formula  case  theory  remark  equilibrium defect charge state across the full band gap of Si$_{0.75}$Ge$_{0.25}$ [e]
Si vacancy close to the SiO$_2$/strained Si$_{0.75}$Ge$_{0.25}$(001) interface (in-plane lattice constant of Si)  2.0 Å into the Si$_{0.75}$Ge$_{0.25}$ from interface 2, site bonded to 4 Si  r2SCAN meta-GGA  one site in one model; shallow levels aren't counted; the defect moves or rebonds away from this site; includes a wider rearrangement of the stack  0.00
Si dangling bond (backed by one Ge, one O and one Si) with B in place of the Si near the interface of HfO2/SiO2 on Si0.75Ge0.25(001) strained to Si  0.6 Å below interface 1 on the Si$_{0.75}$Ge$_{0.25}$ side, top SiO$_2$/Si$_{0.75}$Ge$_{0.25}$(001) interface  HSE06 hybrid DFT  one site in one model; shallow levels aren't counted  0.00